Q: What does DFT-r2SCAN give for rhombohedral Mg2Ru3Ir2Si3 (R-3m)?
A: The total magnetic moment per atom is 0.00 μB per atom.

Task: estimate the DFT-r2SCAN result for NaCu3S3 (P-6m2) (remark: the magnetic order is undecided).
Answer: total magnetic moment per atom 0.13 μB per atom

Q: What does r2SCAN+rVV10 give for cubic KPaCl6 (F-43m)?
A: The total magnetic moment per atom is 0.00 μB per atom.

Q: What does r2SCAN+U give for tetragonal SrLaCoO4 (P4/nmm)?
A: The total magnetic moment per atom is 0.00 μB per atom.